First-principles data

PBEsol on r²SCAN geometries run on substitutional Bi on the W site in amorphous W36Si14N50, averaged over sites (remark: not checked against measurements; a learned potential made the glass; some hops don't start from their lowest state; sites were chosen for an easy hop of the host's atom) finished: barrier to hop into a neighbouring W vacancy = 1.02 eV
RPBE on r²SCAN geometries run on substitutional Au on the W site in amorphous W39Si23N38, averaged over sites (remark: not checked against measurements; a learned potential made the glass; sites were chosen for an easy hop of the host's atom) finished: barrier to hop into a neighbouring W vacancy = 1.37 eV
PBEsol on r²SCAN geometries run on Mg on W's site in amorphous W36Si14N50, mean over sites (remark: not checked against measurements; a learned potential made the glass; the glass settled further at some sites; sites were chosen for an easy hop of the host's atom) finished: barrier to hop into a neighbouring W vacancy = 0.85 eV
RPBE on r²SCAN geometries run on substitutional B on the W site in amorphous W39Si23N38, averaged over sites (remark: not checked against measurements; a learned potential made the glass; sites were chosen for an easy hop of the host's atom) finished: barrier to hop into a neighbouring W vacancy = 1.14 eV